DFT results

RaAu2SnTe4 in I222
functional: r²SCAN+rVV10
volume: 35.4 A^3/atom